Zn4Se3S (P-43m) by PET-MAD-S 1.6 (machine-learned potential) -> energy of mixing from ZnS and ZnSe in the F-43m structure 7.934 meV/atom